Calculated properties

formula  symmetry  case  method  remark  result  lab value
tolovkite (IrSbS)  P2₁3  electrons  r²SCAN+SOC  -  Seebeck coefficient (1e+18 cm⁻³ doping, 900 K) -820 μV/K; Seebeck coefficient (1e+19 cm⁻³ doping, 900 K) -625 μV/K; Seebeck coefficient (1e+20 cm⁻³ doping, 900 K) -427 μV/K; Seebeck coefficient (1e+21 cm⁻³ doping, 900 K) -232 μV/K  -
hexagonal cadmium(II) bromide (CdBr₂)  P6₃mc  holes  r²SCAN+SOC  -  Seebeck coefficient (1e+18 cm⁻³ doping, 600 K) 782 μV/K; Seebeck coefficient (1e+19 cm⁻³ doping, 600 K) 584 μV/K; Seebeck coefficient (1e+20 cm⁻³ doping, 600 K) 386 μV/K; Seebeck coefficient (1e+21 cm⁻³ doping, 600 K) 196 μV/K  -
Na3AuO2  P42/mnm  -  r²SCAN  -  mean onsite force constant of the sodium atoms 60 N/m; mean onsite force constant of the gold atoms 204 N/m; mean onsite force constant of the oxygen atoms 162 N/m  -
monoclinic calcium pyroniobate (Ca₂Nb₂O₇)  C2/m  -  r²SCAN  -  NN Nb–O separation 1.83 angstrom; NN Ca–O separation 2.28 angstrom  -
sillenite Bi₁₂GeO₂₀  -  -  r²SCAN  signs depend on the cell's orientation  piezoelectric tensor component e14 -1.08 C m⁻²  piezoelectric coefficient e14 = 0.99 C/m² (cubic, single crystal)
tetragonal lithium uranium oxide Li₄UO₅  I4/m  holes  HSE06+SOC  -  Seebeck coefficient (1e+18 cm⁻³ doping, 900 K) 826 μV/K; Seebeck coefficient (1e+19 cm⁻³ doping, 900 K) 628 μV/K; Seebeck coefficient (1e+20 cm⁻³ doping, 900 K) 430 μV/K; Seebeck coefficient (1e+21 cm⁻³ doping, 900 K) 236 μV/K  -
triclinic cerium hafnium oxide CeHf₇O₁₆  P1̄  holes  HSE  -  Seebeck coefficient (1e+18 cm⁻³ doping, 300 K) 686 μV/K; Seebeck coefficient (1e+19 cm⁻³ doping, 300 K) 488 μV/K; Seebeck coefficient (1e+20 cm⁻³ doping, 300 K) 289 μV/K; Seebeck coefficient (1e+21 cm⁻³ doping, 300 K) 81 μV/K  -
hexagonal Ni₃Sn  -  at 300 K  r²SCAN  -  phonon frequency below which 50% of the heat is carried 87 cm-1; phonon frequency below which 90% of the heat is carried 196 cm-1  -